Simulation summary

r2SCAN gives an O atom (neighbours Ga at 1.87 Å (which has 4 O), Ga at 1.98 Å (4 O), Ga at 1.99 Å (4 O), In at 2.28 Å (6 O); H at 2.28 Å; 2.28 Å from the defect) at an O vacancy holding two H (charge 0; as two H on metals; the missing O was bonded to 3 Ga; nearest metals Ga at 2.0 Å, Ga at 2.1 Å, Ga at 2.5 Å, Ga at 3.4 Å and In at 3.5 Å) in amorphous oxide of In and Ga in the atomic ratio 1:5 (remark: not checked against measurements; a learned potential made the glass; with the core hole its sign may differ) an initial-state O 1s core-level binding energy shift relative to the O average in the defect-free film of 0.45 eV and a change in the atom's initial-state O 1s binding energy on introducing the defect of -0.65 eV.
r2SCAN predicts that a silver interstitial defect in cubic O3SrTi has a Bader charge of the Ag atom in charge state +3 of 1.06 e, a Bader charge of the Ag atom in charge state +2 of 0.80 e and a Bader charge of the Ag atom in charge state +1 of 0.53 e.
HSE06 predicts that a missing nitrogen atom next to magnesium on the boron site in c-BN (charge -1, spin 1/2, about Cs symmetry, nucleus: B with 4 N at 1.54 to 1.57 Å, 2.45 Å from the atom with the most spin, mean of 2 alike) (remark: in a test radical the isotropic part was over 25% off the all-electron value) has a ¹¹B isotropic HFCC of 19.7 MHz and a ¹¹B anisotropic hyperfine constant b (A∥ = a + 2b) of 2.04 MHz.
ωB97M-V/SMD//B3LYP-D4 gives the first transition state in the aqueous cleavage of the Si-Ge bond of Si(OH)3-GeH3 (a cluster model of SiGe) by water (helped by NH3) (3 further explicit waters, etchant at 1 mol/L, associative path; at this point: Si-O forms) a bond order (Wiberg) of the Si–Ge linkage to the departing fragment of 0.89, an intrinsic atomic orbital (IAO) charge on the Si center of 1.53 e, an IAO charge q(Ge) of the leaving atom of 0.16 e and a bond order (Wiberg) of the nascent Si–O bond of 0.24.
collision-limit rate theory on CCSD(T)//ωB97X-D3(BJ) gives the protonolysis reaction Sc(CH3O)Cl2(g) + CH3OH(g) → Sc(CH3O)2Cl(g) + HCl(g) (remark: the same calculation in ωB97M-V missed its lab check on rates; no saddle was found, and the real rate may be far lower; the pair may be trapped as a complex) a log10 of an upper limit on the rate constant (cm³ molecule⁻¹ s⁻¹) at 100 °C in the high-pressure limit of -13.6, a log10 of an upper limit on the rate constant (cm³ molecule⁻¹ s⁻¹) at 200 °C in the high-pressure limit of -12.9, a log10 of an upper limit on the rate constant (cm³ molecule⁻¹ s⁻¹) at 300 °C in the high-pressure limit of -12.3 and a log10 of an upper limit on the rate constant (cm³ molecule⁻¹ s⁻¹) at 400 °C in the high-pressure limit of -12.0.
DD-PBE0 on HSE06 geometries gives Zn on Y's site in cubic Y2O3 in Ia-3 (charge -2, spin 1/2, on the Y site with 6 O at a mean 2.28 Å, about C1 symmetry, nucleus: Y with 6 O at 2.29 to 2.32 Å, 3.12 Å from the atom with the most spin) (remark: this charge is never the stable one) an integrated spin magnetization in the atom's Voronoi volume of 0.089 electrons.
a collision-limit estimate on CCSD(T)//PBE0-D3(BJ) gives the gas-phase reaction [Sr(OMe)2]2 → 2 Sr(OMe)2 (remark: not checked against measurements) an upper limit of log10 k∞ (k∞ in s⁻¹) at 400 °C of -0.2.
r2SCAN predicts that an In atom (bonded to 6 O; to 5 O without the defect; 3.15 Å from the defect) at interstitial H (charge -1; as H on metal; nearest metals Ga at 1.6 Å, Zn at 1.9 Å, Zn at 3.1 Å, In at 3.2 Å and In at 3.3 Å) in amorphous In-Ga-Zn oxide (In:Ga:Zn = 2:1:3) (remark: such values missed their lab check, which had only other elements; a learned potential made the glass; usually not the lowest form at this charge; includes a lasting rearrangement of the glass) has a ¹¹⁵In quadrupole coupling C_Q (eQV_zz/h) of -416 MHz and a η (EFG) of 0.23.
r2SCAN with a full core hole gives an O atom (of a hydroxyl; neighbours Zn at 1.94 Å (which has 4 O), Zn at 2.01 Å (4 O), Zn at 2.10 Å (4 O); H at 0.994 Å; 0.99 Å from the defect) at interstitial H (charge +1; as a hydroxyl; nearest metals Zn at 2.5 Å, Ga at 2.5 Å, Zn at 2.5 Å, Zn at 2.6 Å and Zn at 2.7 Å) in amorphous oxide of Ga and Zn in the atomic ratio 1:5 (1 eV broadening, energy scale calibrated to ZnO's measured peak) (remark: such values missed their lab check; a learned potential made the glass) an O K-edge absorption threshold (taken at a cross-section of 0.25 Mb) of 533.68 eV, a centroid energy of the O K-edge absorption spectrum between 528 and 548 eV of 539.86 eV, an O K-edge XAS peak position (1st of 3 peaks) of 535.6 eV, an O K-edge NEXAFS peak energy (2nd peak out of 3) of 540.0 eV and an O K-edge XANES peak position (peak 3 of 3) of 546.3 eV.
binary-encounter-Bethe (BEB) theory on G0W0 levels//ωB97X-D3(BJ) gives gaseous Ru(N2) (name: (dinitrogen)ruthenium) (remark: not checked against measurements) a total electron-impact ionization cross section Q_ion(50 eV) of 11.6 Å², a total electron-impact ionization cross section Q_ion(70 eV) of 12.0 Å², a total electron-impact ionization cross section Q_ion(100 eV) of 11.7 Å², a total electron-impact ionization cross section Q_ion(200 eV) of 9.38 Å², a total electron-impact ionization cross section Q_ion(500 eV) of 5.60 Å² and a total electron-impact ionization cross section Q_ion(1000 eV) of 3.42 Å².
optB86b-vdW on r2SCAN geometries gives interstitial niobium diffusion in hexagonal B2Hf in #191 (remark: not checked against measurements; may not be converged with the cell's size) a highest saddle-point energy along the Nb diffusion path relative to bulk Nb of 15.74 eV.
HISS gives threefold-coordinated Ge atom bonded to two Ge and one O, close to the GeO2/Ge(001) interface (0.9 Å into the Ge from interface 1, total charge 0, reaction: Ge• + HF → Ge-F + H) (remark: one path at one site in one model; a route with other bond changes is lower; the path isn't fully converged; more than one step, with one saddle converged; not checked against measurements) an ETS relative to neutral DB + HF(g) of 1.76 eV.